Calculated properties

amorphous Al2O3 surface bearing 7.2 OH groups per nm², MoCl5 adsorbed on a full inhibitor layer of bis(dimethylamino)dimethylsilane (bound by SiMe2(NMe2)2 + H* → SiC4H12N* + C2H7N; 1.8 per nm²), less one molecule per cell,, 1.11 nm² cell, gas at 10 Pa | transition-state theory on rev-vdW-DF2//r²SCAN+rVV10 (remark: not checked against measurements; one patch of a glass that a learned potential made; the slab has a lower form; with estimated vibrations) | log10 θeq of the intact molecule at 400 °C, neglecting reactions: -2.6
BN (F-43m), Ni on B's site | DD-RSH-CAM (remark: this method missed its lab check on levels) | emission FWHM at 300 K for electron capture in charge state 0: 0.64 eV
gaseous SbH2(NH2), name: amidodihydridoantimony | ωB97M-V//ωB97X-D3(BJ) (remark: not checked against measurements) | vertical ionization potential: 9.57 eV | adiabatic ionization energy: 8.56 eV
gaseous La(NEtMe)3 | PBE0-D3(BJ) | dipole moment: 2.89 D | HOMO energy, E_HOMO: -5.24 eV | calculated ΔE_HOMO-LUMO: 4.15 eV | vibrational zero-point energy: 855.2 kJ/mol | standard entropy S° at 298 K: 615 J/(mol K) | harmonic frequency of the mode with the highest IR intensity: 2934 1/cm